According to r2SCAN, Sb solute at the (101̄1)[12̄10] symmetrical tilt grain boundary in hcp Ru (solute on the Ru site 2.3 Å away from the interface plane, boundary area of 0.66 nm² per solute atom) (remark: this method missed its lab check) has an E_seg vs. substitutional solute in bulk Ru (E_seg < 0: segregation favored) of -0.19 eV.

According to DD-RSH-CAM, a tin substitutional on antimony (Sn_Sb) in cubic ordered AlSb₀.₇₅As₀.₂₅ (P4̄3m) (ordered alloy) (remark: this method missed its lab check) has a lower end of the stable charge-state range of -1 e.

According to HISS, a nitrogen–tantalum defect pair (N_O–Ta_Hf) in monoclinic hafnium(IV) oxide (O site type: 3 × Hf at mean 2.08 Å, spin polarization 1 μB at q = +3 and 0 μB at q = +2, metastable minimum used for q = +3) (remark: one charge is never the lowest (negative U); the pair isn't bound at some charges; such values missed their lab check) has a vertical emission energy for radiative capture of an electron by the defect in charge state +3 of 3.27 eV and a vertical defect-to-conduction-band transition energy, initial charge +2 of 6.17 eV.

According to rev-vdW-DF2, the reaction HCOOH* → HCO* + OH* on Rh(211) precovered with 1.7 (MeCp) per nm² (in-plane cell area 1.78 nm²) (remark: the layer has a lower arrangement that the search missed) has a transition-state C–O bond length for the bond being broken of 1.91 Å, a ν_imag of the transition state (magnitude, slab frozen) of 299 cm-1, a net atomic Bader charges summed over the adsorbate in the transition state of -0.49 e and a zero-point vibrational energy correction to the forward reaction barrier of -0.07 eV.

According to PBEsol, a single Cr adatom on Nb(110) (remark: the same calculation in r2SCAN+rVV10 missed its lab check on barriers) has a ΔE_hop, easy direction of 0.268 eV.

According to PBEsol on HSE06 geometries, an O vacancy (charge 0; 1.1 Å into the amorphous HfO2 from the interface; nearest its centre are Hf at 1.9 Å, Hf at 2.1 Å and Hf at 2.2 Å) in a stack of all-amorphous HfO₂-on-InGa₃Zn₂O₈ stack (remark: atoms' shifts narrowly missed their lab check; one small model of the interface) has a defect-induced Hf 4f core-level binding-energy shift without final-state effects, for an individual atom 1.9 Å from the defect centre of 0.26 eV, a defect-induced Hf 4f core-level binding-energy shift without final-state effects, for an individual atom 2.1 Å from the defect centre of -0.03 eV, a defect-induced Hf 4f core-level binding-energy shift without final-state effects, for an individual atom 2.2 Å from the defect centre of 0.16 eV, a defect-induced O 1s core-level binding-energy shift without final-state effects, for an individual atom 2.4 Å from the defect centre of 0.41 eV, a defect-induced O 1s core-level binding-energy shift without final-state effects, for an individual atom 2.5 Å from the defect centre of 0.37 eV and a defect-induced initial-state O 1s binding-energy shift averaged over 2 atoms 2.8 Å from the defect center of 0.26 eV.

At the RPBE//rev-vdW-DF2 level, Cl loss from SiH₃Cl* to give SiH₃* and Cl* on the Si-terminated (112) facet of tetragonal-phase MoSi₂ already carrying 6.5 Br adatoms per nm² (in-plane cell area 1.24 nm²) (remark: the layer has a lower arrangement that the search missed; the barrier may be too high, as the path starts above the reactants' lowest state; the surface itself rearranges; the layer rearranges into a higher form than its reference, and a lower one may exist) shows an energy of the activated complex relative to the reactant in the gas phase of 3.05 eV and a ΔΔE_TS (covered − clean, each vs. gas phase) of 2.39 eV.

According to rev-vdW-DF2//r2SCAN+rVV10, the reaction O(surface) + 2 HF(g) → 2 F(surface) + H2O(g) on initially bare (110)-oriented rutile GeO₂ after replacement of 3.7 × 10¹⁴ O atoms/cm² with 2 F per atom removed (surface area of 1.07 nm² per cell) (remark: not checked against measurements; sensitive to the slab's thickness) has a ΔEr averaged over coverage from 0 to this value of -1.12 eV and an avg. reaction energy, initial coverage 2.8 nm⁻², final coverage as stated of -0.69 eV.

At the r2SCAN+rVV10 level, a surface Si atom (bonded to 3 Co and 2 Si, and to Br and Ti of the adsorbate; 0.1 Å below the adsorbate-free surface's top heavy atom) beside reacted TiBr4 (split into Br3Ti (on Co and Si) and Br (on Co and Si)) on uncovered (111) face of CoSi₂ with a terminal silicon–cobalt–silicon trilayer (adsorbed at a surface density of 0.91 × 10¹⁴ per cm²) (remark: other products may be lower) shows a smallest bonded Si–Co distance of 2.22 Å, a longest Si–Co bond length of 2.27 Å, a min. Si-Si bond distance of 2.52 Å, a longest Si–Si bond length of 2.54 Å, a length of the Si-Br bond to the adsorbed species of 2.38 Å and a length of the Si-Ti bond to the adsorbed species of 2.63 Å.

At the r2SCAN level, an O atom (of a hydroxyl; neighbours Zn at 2.03 Å (which has 4 O), Ga at 2.09 Å (5 O), Zn at 2.09 Å (4 O); H at 0.973 Å; 0.97 Å from the defect) at interstitial H (charge +1; as a hydroxyl; nearest metals Ga at 2.3 Å, Zn at 2.5 Å, Zn at 2.5 Å, Ga at 2.9 Å and Ga at 3.1 Å) in amorphous Ga-Zn oxide (Ga:Zn = 2:1) (remark: such values missed their lab check; a learned potential made the glass) shows an oxygen-17 quadrupolar coupling C_Q of -5.13 MHz and an asymmetry parameter η of the electric field gradient tensor of 0.52.

According to PBEsol ΔSCF on r2SCAN+rVV10 geometries, a Cl atom (bonded to Al; accepting an H bond from O; one of 2 alike) of intact adsorbed AlCl3 on α-quartz SiO2(10-10) with 7.6 vicinal silanols per nm² (coverage 0.76 per nm²) (remark: its lab check passed, but had no case like this) has a Cl 2p3/2 BE (vs. E_vac of the adsorbate-free surface, one-point calibration to experiment) of 205.06 eV.

At the r2SCAN level, a Zn atom (bonded to 4 O; 3.77 Å from the defect) at interstitial H (charge +1; as a hydroxyl; nearest metals Zn at 2.5 Å, Ga at 2.5 Å, Zn at 2.5 Å, Zn at 2.6 Å and Zn at 2.7 Å) in amorphous ternary oxide containing gallium and zinc in a mole ratio of 1 to 5 (remark: such values missed their lab check; a learned potential made the glass) shows a ⁶⁷Zn C_Q of -16.0 MHz and an asymmetry parameter η of the electric field gradient tensor of 0.70.